First-principles data

formula  system  method  remark  result
amorphous SiO2 with 4.1 Si-CH3 per nm²  reaction C-H* + RuO4 → C-(RuO4·H)*, 1.45 nm² cell  r²SCAN+rVV10  one patch of a glass that a learned potential made; the slab may have a lower form  Bader charge of the reacting C atom at the transition state -0.80 e; Bader charge of the reacting H atom at the transition state 0.44 e
bare ruthenium(0001)  reaction RuCpEt(CO)2 → Ru(C5H5)Et(CO)* + CO* (RuCpEt(CO)2 = dicarbonyl(cyclopentadienyl)(ethyl)ruthenium) at a full inhibitor layer of aniline (bound by aniline → C6H6N* + ½ H2; 1.9 per nm²), less one molecule per cell,, 1.57 nm² of surface per supercell  r²SCAN+rVV10  -  Bader charge of the reacting C atom at the transition state 0.71 e